r2SCAN predicts that NaNd$_2$CuS$_4$ in Cmcm, orthorhombic has an atomic volume of 23.6 Å^3/atom.